Computed values

| Crystal | Space group | Case | Method | Result | measured |
|---|---|---|---|---|---|
| Hf9W4Ni | P6_3/mmc | (10-10) face | the study of adsorption in HSE06+D4 (starting from r²SCAN's structures) | ΔE_ads of H (HSE06-D4) -1.33 eV | - |
| Cu2HgSnTe2S2 | C2 | (100) face | r²SCAN+rVV10 | EA (semi-local DFT) 4.63 eV; VBM depth below vacuum (semi-local functional) 4.75 eV | - |
| wurtz-stannite Cu2MgSiSe4 | - | - | HSE06 with spin-orbit coupling where it matters, at 300 K | valence-band DOS effective mass m_d* from HSE06 0.87 m_e | - |
| Ag26ZnF27 | Fm-3m | - | DFT (r2SCAN) | calculated bandgap 0.00 eV | - |
| SmAu2Zn9 | I41/amd | (110) surface | RPBE | H adsorption energy (RPBE) -0.119 eV; ΔE_ads(CO) at the RPBE level -0.59 eV; RPBE adsorption energy of H relative to that of CO 0.47 eV | - |
| Cd2GeO4 | Pnma | - | hybrid DFT (HSE06) | calculated E_g (direct) 3.06 eV; calculated band gap including spin-orbit coupling 3.06 eV | band gap = 3.15 eV (indirect) |
| BaAlH5 | Pmn2_1 | - | hybrid DFT (HSE06) | calculated E_g (direct) 4.48 eV; calculated band gap including spin-orbit coupling 4.11 eV | - |
| Ba4Ta2O9 | P321 | temperature: 700, phases: crystal | DFT (r2SCAN) | mean atomic volume of the crystalline phase from first-principles MD at 700 K 17.76 A^3/atom | - |
| Ni8Ge | I4/mmm | - | DFT (r2SCAN) | mean formation energy of a set of vacancies 1.21 eV | - |
| Al2Se3 | Cc | - | hybrid DFT (HSE06) | ΔE_f -0.99 eV per atom | formation enthalpy = -566.9 kJ/mol (monoclinic, 298.15 K) |
| ScWB3 | Cmcm | (131) face | the study of adsorption in HSE06 (starting from r²SCAN's structures) | oxygen adsorption energy calculated with the HSE06 hybrid functional -2.399 eV | - |
| Zn2SiO4 phase II | - | - | DD-r²SCANH with spin-orbit coupling | smallest vertical gap relative to the band gap E_g, both from DD-r2SCANH 0.07 eV | - |